First-principles data

1. monoclinic Y2GeSiO7 in #8, Ge_Si[0], simulation box of 55 atoms: DFT-PBEsol mean outward shift of the defect site's first shell of neighbours 0.104 Å, largest shift of a host atom 0.350 Å
2. hexagonal SrCuSb in #194, Va_Cu[0], simulation box of 24 atoms: DFT-r2SCAN mean outward shift of the defect site's first shell of neighbours -0.004 Å, largest shift of a host atom 0.043 Å
3. SnGe6C in P3m1, neutral Ge vacancy (site 6 of 6), 32-atom cell: DFT-PBEsol mean outward shift of the defect site's first shell of neighbours -0.198 Å, largest shift of a host atom 0.564 Å
4. triclinic PbSnTe2 in #2, Sn_Pb[0], simulation box of 32 atoms: DFT-PBE mean outward shift of the defect site's first shell of neighbours -0.049 Å, largest shift of a host atom 0.070 Å
5. calcite-type cobaltous carbonate, Va_C[0], simulation box of 30 atoms: DFT-PBEsol (remark: not the ground state) mean outward shift of the defect site's first shell of neighbours 0.397 Å, largest shift of a host atom 0.410 Å
6. mitrofanovite Pt3Te4 in #166, Va_Te[0] (site 1 of 2), simulation box of 28 atoms: DFT-PBE mean outward shift of the defect site's first shell of neighbours 0.080 Å, largest shift of a host atom 0.297 Å
7. RuCu2Al6 in P-3m1, neutral Cu vacancy, 36-atom cell: DFT-PBEsol mean outward shift of the defect site's first shell of neighbours -0.063 Å, largest shift of a host atom 0.684 Å
8. SnSi3O8 in C2/m, neutral O vacancy (next to 2 Si and 1 Sn), 48-atom cell: DFT-r2SCAN mean outward shift of the defect site's first shell of neighbours -0.060 Å, largest shift of a host atom 0.434 Å
9. rhombohedral CuGaGe2O6 in #146, Va_Ge[0] (site 1 of 2), simulation box of 40 atoms: DFT (LDA) mean outward shift of the defect site's first shell of neighbours 0.112 Å, largest shift of a host atom 0.750 Å
10. Na2LiN3O6 in Cm, neutral O vacancy (site 1 of 2), 24-atom cell: DFT-PBEsol mean outward shift of the defect site's first shell of neighbours -0.343 Å, largest shift of a host atom 0.429 Å
11. RhGe in Pnma, neutral Ge vacancy, 32-atom cell: DFT-r2SCAN mean outward shift of the defect site's first shell of neighbours 0.011 Å, largest shift of a host atom 0.100 Å
12. monoclinic LiAsSe2 in #12, Va_Se[0] (6-fold site), simulation box of 32 atoms: DFT-r2SCAN mean outward shift of the defect site's first shell of neighbours -0.059 Å, largest shift of a host atom 0.432 Å
13. tetragonal TiGeO4 in #88, Va_Ge[0], simulation box of 24 atoms: DFT-PBEsol mean outward shift of the defect site's first shell of neighbours 0.155 Å, largest shift of a host atom 0.168 Å
14. hexagonal Rb6PAs in #187, Va_Rb[0] (next to 1 As, 3 P and 7 Rb), simulation box of 24 atoms: DFT-PBE mean outward shift of the defect site's first shell of neighbours -0.167 Å, largest shift of a host atom 0.616 Å
15. monoclinic Bi3SbTe6 in #8, Sb_Bi[0] (site 3 of 3), simulation box of 30 atoms: PBE+D3(BJ) mean outward shift of the defect site's first shell of neighbours -0.055 Å, largest shift of a host atom 0.078 Å
16. orthorhombic ZrTaC2 in #25, Ta_Zr[0] (site 1 of 3), simulation box of 24 atoms: DFT-PBEsol mean outward shift of the defect site's first shell of neighbours -0.040 Å, largest shift of a host atom 0.049 Å